Crystal; Method; Remark; Result
amorphous Sn65Ge22Zn13 oxide; r2SCAN+rVV10; a learned potential made the glass; "harmonic specific heat at 500 K 0.482 J/g·K; harmonic specific heat at 600 K 0.499 J/g·K"
amorphous Ge0.18As0.27Se0.55; r2SCAN+rVV10; a learned potential made the glass; "harmonic specific heat at 100 K 0.219 J/g·K; harmonic specific heat at 150 K 0.265 J/g·K; harmonic specific heat at 200 K 0.288 J/g·K; harmonic specific heat at 250 K 0.300 J/g·K; harmonic specific heat at 300 K 0.307 J/g·K; harmonic specific heat at 400 K 0.315 J/g·K"
amorphous Fe0.71Ta0.08B0.21; r²SCAN; a learned potential made the glass; "harmonic specific heat at 500 K 0.413 J/g·K; harmonic specific heat at 600 K 0.420 J/g·K"
amorphous Sb15Si14Se71; r2SCAN+rVV10; a learned potential made the glass; "harmonic specific heat at 500 K 0.310 J/g·K; harmonic specific heat at 600 K 0.313 J/g·K"
amorphous Ge0.36Te0.14S0.5; r2SCAN+rVV10; a learned potential made the glass; "harmonic specific heat at 100 K 0.237 J/g·K; harmonic specific heat at 150 K 0.301 J/g·K; harmonic specific heat at 200 K 0.339 J/g·K; harmonic specific heat at 250 K 0.362 J/g·K; harmonic specific heat at 300 K 0.376 J/g·K; harmonic specific heat at 400 K 0.392 J/g·K"
amorphous Ti63W23B14; r²SCAN; "a learned potential made the glass; some cells are partly ordered"; "harmonic specific heat at 500 K 0.322 J/g·K; harmonic specific heat at 600 K 0.327 J/g·K"
amorphous HfAlOxNy (Hf:Al = 88:12, O:N = 59:41); r2SCAN+rVV10; a learned potential made the glass; "harmonic specific heat at 500 K 0.312 J/g·K; harmonic specific heat at 600 K 0.323 J/g·K"
amorphous Ta0.31Ti0.31Si0.17Te0.21O2.155; r2SCAN+rVV10; a learned potential made the glass; "harmonic specific heat at 500 K 0.498 J/g·K; harmonic specific heat at 600 K 0.518 J/g·K"
amorphous SiCaAlOxNy (Si:Ca:Al = 58:37:5, O:N = 56:44); r2SCAN+rVV10; a learned potential made the glass; "harmonic specific heat at 500 K 0.906 J/g·K; harmonic specific heat at 600 K 0.956 J/g·K"
amorphous Hf68Si32 oxynitride with 22% N; r2SCAN+rVV10; a learned potential made the glass; "harmonic specific heat at 100 K 0.126 J/g·K; harmonic specific heat at 150 K 0.187 J/g·K; harmonic specific heat at 200 K 0.237 J/g·K; harmonic specific heat at 250 K 0.277 J/g·K; harmonic specific heat at 300 K 0.308 J/g·K; harmonic specific heat at 400 K 0.351 J/g·K"
amorphous Ni65Hf16N10Co9; r²SCAN; a learned potential made the glass; "harmonic specific heat at 100 K 0.187 J/g·K; harmonic specific heat at 150 K 0.245 J/g·K; harmonic specific heat at 200 K 0.276 J/g·K; harmonic specific heat at 250 K 0.294 J/g·K; harmonic specific heat at 300 K 0.305 J/g·K; harmonic specific heat at 400 K 0.318 J/g·K"
amorphous Nb67Ti20Pb13 oxide; r2SCAN+rVV10; a learned potential made the glass; "harmonic specific heat at 500 K 0.528 J/g·K; harmonic specific heat at 600 K 0.546 J/g·K"
amorphous SiZrOxNy (Si:Zr = 78:22, O:N = 71:29); r2SCAN+rVV10; a learned potential made the glass; "harmonic specific heat at 100 K 0.203 J/g·K; harmonic specific heat at 150 K 0.332 J/g·K; harmonic specific heat at 200 K 0.442 J/g·K; harmonic specific heat at 250 K 0.534 J/g·K; harmonic specific heat at 300 K 0.610 J/g·K; harmonic specific heat at 400 K 0.723 J/g·K"
amorphous Si0.07Sb0.32Te0.61; r2SCAN+rVV10; a learned potential made the glass; "harmonic specific heat at 500 K 0.208 J/g·K; harmonic specific heat at 600 K 0.208 J/g·K"
amorphous Ti0.54Nb0.4Hf0.06O2.2; r2SCAN+rVV10; a learned potential made the glass; "harmonic specific heat at 100 K 0.204 J/g·K; harmonic specific heat at 150 K 0.321 J/g·K; harmonic specific heat at 200 K 0.414 J/g·K; harmonic specific heat at 250 K 0.485 J/g·K; harmonic specific heat at 300 K 0.537 J/g·K; harmonic specific heat at 400 K 0.605 J/g·K"
amorphous As23Ge11Se66; r2SCAN+rVV10; a learned potential made the glass; "harmonic specific heat at 100 K 0.222 J/g·K; harmonic specific heat at 150 K 0.266 J/g·K; harmonic specific heat at 200 K 0.287 J/g·K; harmonic specific heat at 250 K 0.299 J/g·K; harmonic specific heat at 300 K 0.305 J/g·K; harmonic specific heat at 400 K 0.313 J/g·K"
amorphous AlSiHfOxNy (Al:Si:Hf = 49:32:19, O:N = 80:20); r2SCAN+rVV10; a learned potential made the glass; "harmonic specific heat at 100 K 0.169 J/g·K; harmonic specific heat at 150 K 0.277 J/g·K; harmonic specific heat at 200 K 0.372 J/g·K; harmonic specific heat at 250 K 0.450 J/g·K; harmonic specific heat at 300 K 0.512 J/g·K; harmonic specific heat at 400 K 0.601 J/g·K"
amorphous Ge29S71; r2SCAN+rVV10; a learned potential made the glass; "harmonic specific heat at 500 K 0.541 J/g·K; harmonic specific heat at 600 K 0.549 J/g·K"
amorphous Bi69Al21Si10 oxide; r2SCAN+rVV10; a learned potential made the glass; "harmonic specific heat at 100 K 0.141 J/g·K; harmonic specific heat at 150 K 0.191 J/g·K; harmonic specific heat at 200 K 0.228 J/g·K; harmonic specific heat at 250 K 0.257 J/g·K; harmonic specific heat at 300 K 0.278 J/g·K; harmonic specific heat at 400 K 0.305 J/g·K"
amorphous Co0.75Fe0.11B0.14; r²SCAN; a learned potential made the glass; "harmonic specific heat at 500 K 0.459 J/g·K; harmonic specific heat at 600 K 0.465 J/g·K"
amorphous Ti0.67Nb0.25Si0.08O2.125; r2SCAN+rVV10; a learned potential made the glass; "harmonic specific heat at 100 K 0.224 J/g·K; harmonic specific heat at 150 K 0.359 J/g·K; harmonic specific heat at 200 K 0.467 J/g·K; harmonic specific heat at 250 K 0.549 J/g·K; harmonic specific heat at 300 K 0.610 J/g·K; harmonic specific heat at 400 K 0.692 J/g·K"
amorphous Zr0.6Ti0.4O2; r2SCAN+rVV10; a learned potential made the glass; "harmonic specific heat at 500 K 0.627 J/g·K; harmonic specific heat at 600 K 0.649 J/g·K"
amorphous As0.25Se0.7S0.05; r2SCAN+rVV10; a learned potential made the glass; "harmonic specific heat at 500 K 0.323 J/g·K; harmonic specific heat at 600 K 0.325 J/g·K"
amorphous Ti73Ta14Zn13 oxide; r2SCAN+rVV10; a learned potential made the glass; "harmonic specific heat at 100 K 0.205 J/g·K; harmonic specific heat at 150 K 0.324 J/g·K; harmonic specific heat at 200 K 0.418 J/g·K; harmonic specific heat at 250 K 0.489 J/g·K; harmonic specific heat at 300 K 0.541 J/g·K; harmonic specific heat at 400 K 0.609 J/g·K"